DFT results

[DFT (PBEsol)] Co4Ni5 (I4/mmm, No. 139): volume = 10 Å³/atom